Computed values

According to r2SCAN with HSE06 band edges, Ce(Sr) in tetragonal SrHfO3 (remark: The perfect crystal gains by a distortion that a defect or a carrier set off in another calculation, so it is probably unstable at 0 K, and these numbers are for the undistorted form) has a zero-phonon line for electron capture in charge state +2 of 3.47 eV, a relaxation energy for electron capture in charge state +2 of 0.89 eV, an average phonon energy for electron capture in charge state +2 of 63 meV, a configuration-coordinate crossing-point barrier for electron capture by the +2 charge state of 1.88 eV, an emission peak energy for radiative electron capture in charge state +2 of 2.58 eV and a luminescence band width at room temperature for capture of an electron by the defect with charge +2 of 0.61 eV.

According to r2SCAN with HSE06 band edges, H(i) in tetragonal O12 Pb4 Ti3 Zr1 (space group #107) (under the most favorable growth conditions for the defect) has a formation energy ΔEf with the Fermi level at the center of the bandgap of 0.82 eV.

At the r²SCAN level, the (10-12) hexagonal Mo1 N2 surface (space group #187) (terminated by N over MoN and, on the other side, terminated by MoN over N) shows a mean surface energy γ of 2.48 J/m² and a mean tensile surface stress τ (in-plane average) of 0.2 N/m.

According to r2SCAN with HSE06 band edges, monoclinic B1 Cl1 O7 Tm4 (space group #14) has a Fermi-level limit for hole doping measured upward from the top of the valence band of 1.18 eV and an n-type pinning energy below the conduction band minimum of 1.16 eV.

At the r²SCAN level, the (Y(Hf) + H(i)) complex in monoclinic Hf1 O4 Zr1 (space group #7) (ordered arrangement of the alloy atoms) shows an association energy (positive means attraction) for (Y(Hf)-H(i))• formed from Y(Hf)× + H(i)• of 0.05 eV, an association energy (positive means attraction) for (Y(Hf)-H(i))× formed from Y(Hf)′ + H(i)• of 0.23 eV and an association energy (positive means attraction) for (Y(Hf)-H(i))′′ formed from Y(Hf)′ + H(i)′ of 0.24 eV.

According to r2SCAN with HSE06 band edges, O(i) in cubic La2 O4 Sr1 (space group #227) has a charge-state transition level (+/0) referenced to the VBM of 0.76 eV, a charge-state transition level (+/0) under the CBM of 4.38 eV, a charge-state transition level (0/2-) referenced to the VBM of 2.46 eV and a charge-state transition level (0/2-) under the CBM of 2.69 eV.

At the HSE06 level, the (010) surface of AgCrF7 (space group Pnma) (ending in 2 F over AgCrF3, from the bulk band edges) shows an ionisation energy of 9.64 eV.

At the r²SCAN level, the (001) surface of CaIr2ZnSi (space group P4/nmm) (ending in 2 Zn over Ir) shows an electron work function of 3.80 eV.